Q: What does DFT-r2SCAN give for barium cadmium scandium fluoride (BaCdScF<sub>7</sub>) (Cmcm, #63)?
A: The E<sub>form</sub> is -3.74 eV per atom.

Q: What does DFT-r2SCAN give for Pd4PtZn3 (Pmmm)?
A: The E<sub>form</sub> is -0.47 eV per atom.

Q: What does DFT-r2SCAN give for BaIr2Zn5 (Immm)?
A: The E<sub>form</sub> is -0.27 eV per atom.

Q: What does DFT-r2SCAN give for MoRh<sub>6</sub>In intermetallic (P4/mmm, #123)?
A: The E<sub>form</sub> is -0.27 eV per atom.